First-principles data

| Compound | Space group | System | Theory | Remark | Result |
|---|---|---|---|---|---|
| ferroelectric orthorhombic hafnia | - | complex formed by substitutional Si on the Hf site and substitutional Zr on the Hf site (SiHf–ZrHf), charge +1, spin 1/2, about C1 symmetry, nucleus: O with 1 Si at 1.87 Å and 2 Hf at 2.10 to 2.23 Å, 2.22 Å from the atom with the most spin | PBEsol on HSE06 geometries | the electron may be partly the host's own | isotropic hyperfine interaction with the oxygen-17 nucleus -37.3 MHz; ¹⁷O anisotropic HFCC A_aniso (A∥ = A_iso + 2A_aniso) -47.1 MHz; ¹⁷O NQCC -3.47 MHz; ∫(ρ↑ − ρ↓) dV over the atom's Voronoi cell 0.296 electrons |
| amorphous Si₃N₄ (F: 4.3 nm⁻², NH: 4.3 nm⁻²) | - | Al atom (bonded to 3 C, and to N of the surface) of intact adsorbed AlMe3, 0.86 nm⁻² coverage | r²SCAN ΔSCF on r²SCAN+rVV10 geometries | its lab check passed, but had no case like this; one small patch, and a learned potential made the glass; the surface is metastable, as it has a lower form; its calibration, in a metal, may not carry over | BE(Al 2p3/2) relative to E_vac of the surface prior to adsorption (single-line experimental calibration) 76.75 eV |
| aqueous conversion of [CoI2(H2O)4] (octahedral, quartet) to [CoI2(H2O)2] (tetrahedral, quartet) | - | water gained or lost referenced to the liquid | r²SCAN-D4/SMD//B3LYP-D4 with no outer waters | not checked against measurements | standard Gibbs free energy change at 25 °C -7.2 kJ mol⁻¹ |
| zinc-blende GaAs | F-43m | O on As's site next to S on As's site, charge +1, spin 1/2, about Cs symmetry, nucleus: O with 3 Ga at 2.01 Å, part of the defect, 3.01 Å from the atom with the most spin | r²SCAN on HSE06 geometries | this charge is never the stable one; in a test radical the isotropic part was over 25% off the all-electron value | isotropic hyperfine interaction with the oxygen-17 nucleus -86.9 MHz; ¹⁷O anisotropic HFCC A_aniso (A∥ = A_iso + 2A_aniso) -7.53 MHz |
| MgZn7Se8 | F-43m | Br on Se's site, an ordered alloy, on the 16e site with 3 Zn + 1 Mg neighbours at a mean 2.47 Å, with the pure elements as reservoirs | rev-vdW-DF2 with HSE06 band edges | not checked against measurements | defect formation energy at mid-gap 0.16 eV; favoured charge state with the Fermi energy at the middle of the band gap 1 e |
| clean c-TaN(100) with a distorted structure | - | Co atom (bonded to 5 C; one of 2 alike) of intact adsorbed dicobalt hexacarbonyl tert-butylacetylene, 0.65 nm⁻² coverage | r²SCAN ΔSCF on r²SCAN+rVV10 geometries | not checked against measurements; the thin slab distorts; the surface is metastable, as it has a lower form; a lower magnetic state wasn't used; partly dissociated, with a bond stretched by over 18%; the slab is probably too thin, so it may be 0.4 eV off; less sure for a transition metal in a compound | core-level Co 2p3/2 binding-energy shift (relative to Co bonded to 5 C and Co in gaseous CCTBA, after adding the adsorbate-free surface's work function) -3.61 eV; initial-state part of the Co 2p3/2 shift (relative to Co bonded to 5 C and Co in gaseous CCTBA, after adding the adsorbate-free surface's work function) -1.45 eV; final-state (screening) part of the Co 2p3/2 shift (relative to Co bonded to 5 C and Co in gaseous CCTBA, after adding the adsorbate-free surface's work function) -2.16 eV |
| nitrogen-doped t-HfO₂ (P42/nmc), anion-site dopant fraction 3.12%, compensating oxygen-vacancy fraction 1.56% of O sites | - | epitaxially constrained to the polar phase's 0% biaxially strained (001) plane, in its own most stable orientation, Hf₃₂O₆₁N₂ cell | r2SCAN | the same calculation in r2SCAN+rVV10 missed its lab check; the tetragonal cell is distorted, and is tetragonal only on average | mean static relative permittivity at constant strain 29.2; ε_⊥ at constant strain (4-fold axis in-plane) 30.2; minimum principal static dielectric constant (clamped, constant strain) 20.0; second-largest principal static permittivity at constant strain 30.2; ε_max^S (static, largest principal value) 37.2 |
| (Ga, W) co-doped anatase TiO₂ (2 Ga_Ti + 1 W_Ti in 16 f.u.) | - | most stable configuration found, fully relaxed cell | PBEsol | the same calculation in r2SCAN+rVV10 missed its lab check; these methods wrongly put other TiO2 phases below rutile | total-energy difference (this phase minus rutile) -21.3 meV per formula unit |
| amorphous InGaZnO_x (In/Ga/Zn molar ratio 1/3/2) | - | O atom (neighbours Ga at 1.82 Å (which has 3 O), Ga at 1.91 Å (4 O), Zn at 1.96 Å (4 O); 2.69 Å from the defect) at an O vacancy with one H 2.2 Å away (charge -1; as H on metal; the missing O was bonded to 3 Ga; the metals nearest to the vacant site are Ga at 1.6 Å, Ga at 1.6 Å, Ga at 2.5 Å, Ga at 3.2 Å and Ga at 3.3 Å) | HSE06 on r²SCAN geometries | such values missed their lab check; a learned potential made the glass; metals trap two of the electrons, and in HSE06 such forms are almost never as stable as charge +1 | ¹⁷O quadrupole coupling C_Q (eQV_zz/h) 4.04 MHz; asymmetry parameter of the nuclear quadrupole interaction 0.48 |
| 4H-silicon carbide | - | complex formed by C on the Si site and substitutional F on the C site (CSi–FC), at the hexagonal Si site and the quasi-cubic C site, total magnetic moment 0 μB (charge +3) and 1 μB (charge +2), metastable state of charge +3 | HSE06 | such values missed their lab check | relaxation energy in charge state +3, from the equilibrium geometry of charge state +2 0.36 eV; Huang–Rhys factor S for relaxation in charge state +3 from the geometry of charge state +2 4.2; effective phonon energy at charge +3, +3/+2 configuration coordinate 78 meV; relaxation energy in charge state +2, from the equilibrium geometry of charge state +3 0.34 eV; Huang–Rhys factor S for relaxation in charge state +2 from the geometry of charge state +3 4.0; effective phonon energy at charge +2, +3/+2 configuration coordinate 75 meV |
| In-Zn-O in the amorphous phase (In:Zn at. ratio 5:1) | - | O atom (bonded to 2 In and 1 Zn; 3.30 Å from the defect) at interstitial H (charge -1; as H on metal; nearest metals In at 1.9 Å, In at 2.0 Å, In at 2.8 Å, Zn at 3.0 Å and In at 3.2 Å) | r2SCAN | not checked against measurements; a learned potential made the glass; usually not the lowest form at this charge; includes a lasting rearrangement of the glass; without the cell's charged background, about 0.2 eV higher per unit of positive charge; with the core hole its sign may differ | initial-state oxygen 1s core-electron binding energy minus its mean value in the film without defects -0.04 eV; defect-induced initial-state shift in the O 1s binding energy of the same atom 0.05 eV |
| amorphous InGaZnO4 with 6.9 OH per nm² | - | reaction OH* + H2O2 → OOH* + H2O (surface group's replacement), 1.16 nm² cell | transition-state theory on RPBE//r²SCAN+rVV10 | not checked against measurements; a higher saddle may lie on the way; one patch of a glass that a learned potential made | log10 of the reaction rate per free site (s⁻¹) from the gas phase at 1 Torr and 200 °C -5.0; log10 of the reaction rate per free site (s⁻¹) from the gas phase at 1 Torr and 300 °C -4.3; log10 of the reaction rate per free site (s⁻¹) from the gas phase at 1 Torr and 400 °C -3.8 |
| NiSi₂ (nickel disilicide) | Fm3̄m | hydrogen trapped by the nickel vacancy, H neighboring 2 Si, incl. Ni vacancy formation, μ_H from H₂(g), μ_Ni from pure Ni | PBEsol on rescaled r²SCAN geometries | not checked against measurements | heat of solution without zero-point correction 3.17 eV; energy of solution corrected for zero-point vibrations using r2SCAN frequencies 3.20 eV |
| m-zirconium dioxide | - | substitutional Be on the Zr site (BeZr), M_tot = 1 μ_B at q = -1, M_tot = 0 μ_B at q = -2 | DD-r²SCAN | it has rearranged away from the named sites; one charge is never the lowest (negative U); the host also self-traps holes; such values missed their lab check | optical ionization energy (vertical) for hole detrapping from charge -1 2.86 eV |
| CsCl-type RuAl Σ3 (112)[11̄0] symmetric tilt boundary with Si replacing Ru | - | 1.15 solute atoms/nm² | RPBE | not checked against measurements | segregation energy relative to the equivalent site in bulk RuAl (negative if bound), most stable site -0.72 eV |
| initially bare NbN(100) after substitution of 1.3 N/nm² by O | - | 0.78 nm^2 surface supercell | r²SCAN+rVV10 | a rebuilt layer, which a real surface needn't reach | ⟨q_Bader⟩ before modification, surface Nb sites taking up 1 added O 1.81 e; mean QTAIM (Bader) atomic charge of surface Nb in the modified surface, 1 added O attached 2.38 e; average initial length of the Nb–N back bonds left unbroken by the modification, for surface Nb atoms that bond to 1 added O 2.222 Å; mean d(Nb–N) of intact back bonds, post-modification, surface Nb with 1 added O 2.204 Å |